| Formula | Symmetry | Theory | Density of states within about 0.4 eV of the Fermi energy [states/eV per atom] | Spin polarization P close to the Fermi level [%] | Maximum spin magnetic moment on a single atom [μB] |
|---|---|---|---|---|---|
| Al1 Ni2 Pt3 | Cmmm, #65 | r²SCAN | 0.811 | -59.03 | 0.962 |